First-principles data

We ran PET-OMat-S (machine-learned potential) on the (110) tetragonal In2SnS surface [I-42d, No. 122] (8.8 Å film) and found that its γ_surf is 0.3 J/m2.
We ran BLYP on the (100) tetragonal Hf2Rh2In surface [P4/mbm, No. 127] (11.3 Å film) (remark: doubtful: it includes the strain energy of another functional's geometry) and found that its γ_surf is 1.3 J/m2.